Simulation summary

Within DFT-HSE06, Cd on Si's site in 4H-SiC (P63mc) (4H polytype, charge -1, spin 1/2, on the hexagonal site of Si, about C1 symmetry, nucleus: Si with 4 C at 1.85 to 1.89 Å, 1.85 Å from the atom with the most spin) (remark: the isotropic part lacks core polarization) is found to have an isotropic ²⁹Si hyperfine parameter A_iso of 28.9 MHz and a ²⁹Si anisotropic hyperfine parameter b (with A∥ = a + 2b) of -1.04 MHz.